- amorphous-phase InGaZnO$_{4}$, Zn atom (bonded to 4 O; 3.72 Å from the defect) at interstitial H (charge -1; as a hydroxyl; nearest metals Zn at 2.4 Å, Ga at 2.5 Å, Ga at 2.5 Å, In at 2.7 Å and Zn at 3.2 Å): r²SCAN (remark: such values missed their lab check; a learned potential made the glass; metals trap two of the electrons, and in HSE06 such forms are almost never as stable as charge +1; includes a lasting rearrangement of the glass) C_Q (e²qQ/h) of ⁶⁷Zn 16.1 MHz, electric-field-gradient (EFG) asymmetry η 0.74
- a-In–Ga–Zn–O with cation ratio In:Ga:Zn = 5:1:6, Zn atom (bonded to 4 O; to 5 O without the defect; 3.86 Å from the defect) at interstitial H (charge -1; as H on metal; nearest metals Zn at 1.7 Å, Zn at 1.7 Å, Zn at 1.8 Å, In at 2.9 Å and Zn at 3.3 Å): HSE06 on r2SCAN geometries (remark: such values missed their lab check; a learned potential made the glass; usually not the lowest form at this charge; includes a lasting rearrangement of the glass) C_Q (e²qQ/h) of ⁶⁷Zn -17.1 MHz
- amorphous In-Ga-Zn oxide (In:Ga:Zn = 1:3:6), Zn atom (bonded to 4 O; 3.34 Å from the defect) at an O vacancy (charge 0; the missing O was bonded to 2 In, 1 Ga and 1 Zn; nearest metals Zn at 1.8 Å, In at 1.8 Å, Ga at 2.3 Å, In at 2.6 Å and Zn at 3.3 Å): r²SCAN (remark: such values missed their lab check; a learned potential made the glass; it may ionize in a larger cell) C_Q (e²qQ/h) of ⁶⁷Zn 20.7 MHz, electric-field-gradient (EFG) asymmetry η 0.61
- a-In–Ga–Zn–O with cation ratio In:Ga:Zn = 2:1:3, Zn atom (bonded to 4 O; 3.38 Å from the defect) at an O vacancy (charge +2; the missing O was bonded to 2 In, 1 Ga and 1 Zn; nearest metals In at 2.4 Å, In at 2.5 Å, Zn at 2.6 Å, Ga at 2.8 Å and Zn at 2.9 Å): HSE06 on r2SCAN geometries (remark: such values missed their lab check; a learned potential made the glass) C_Q (e²qQ/h) of ⁶⁷Zn 21.7 MHz
- a-In–Ga–Zn–O with cation ratio In:Ga:Zn = 2:1:1, Zn atom (bonded to 5 O; 3.15 Å from the defect) at an O vacancy (charge +2; the missing O was bonded to 3 In and 1 Zn; nearest metals In at 2.1 Å, In at 2.4 Å, Zn at 2.5 Å, In at 2.8 Å and Zn at 3.1 Å): LAK on r2SCAN geometries (remark: such values missed their lab check; a learned potential made the glass; includes a lasting rearrangement of the glass; the sign means little, as η is near 1) C_Q (e²qQ/h) of ⁶⁷Zn 23.3 MHz
- a-In–Ga–Zn–O with cation ratio In:Ga:Zn = 5:1:3, Zn atom (bonded to 4 O; 3.69 Å from the defect) at an O vacancy holding one H (charge +1; as H on metal; the missing O was bonded to 2 In and 2 Zn; nearest metals Zn at 1.7 Å, In at 2.5 Å, In at 2.7 Å, Zn at 2.8 Å and Ga at 3.1 Å): HSE06 on r2SCAN geometries (remark: such values missed their lab check; a learned potential made the glass; includes a lasting rearrangement of the glass) C_Q (e²qQ/h) of ⁶⁷Zn -27.7 MHz
- a-In–Ga–Zn–O with cation ratio In:Ga:Zn = 3:1:2, Zn atom (bonded to 4 O at 1.95 to 2.01 Å), undefected host, quenched structure no. 5: HSE06 on r2SCAN geometries (remark: such values missed their lab check; a learned potential made the glass; the sign means little, as η is near 1) C_Q (e²qQ/h) of ⁶⁷Zn -12.4 MHz
- indium zinc oxide (amorphous, 1 In per 1 Zn), Zn atom (bonded to 4 O; 2.53 Å from the defect) at interstitial H (charge -1; as a hydroxyl; nearest metals Zn at 2.5 Å, Zn at 2.6 Å, Zn at 2.7 Å, In at 2.8 Å and Zn at 3.0 Å): r²SCAN (remark: such values missed their lab check; a learned potential made the glass; it may ionize in a larger cell; metals trap two of the electrons, and in HSE06 such forms are almost never as stable as charge +1; includes a lasting rearrangement of the glass) C_Q (e²qQ/h) of ⁶⁷Zn 17.0 MHz, electric-field-gradient (EFG) asymmetry η 0.62